Calculated properties

We ran PBE on the (001) surface plane of CrB-type BV (8.9 Å film) and found that its workfunction is 3.93 eV.
We ran PBE on Sn2Si3CGe4 (Imm2) and found that its mean atomic volume is 22.0 Å3/atom.
We ran LAK on a substitutional niobium impurity at the titanium site (NbTi) in HfSe2Te2Ti (P3m1) (1 in 4) (remark: doubtful) and found that its DOS within ~0.4 eV of E_F is 0.305 states/eV per atom.
We ran PBE on the (0001) surface plane of hcp Ru (P63/mmc) (10.6 Å film) (remark: doubtful: it includes the strain energy of another functional's geometry) and found that its E_surf is 2.63 J/m2.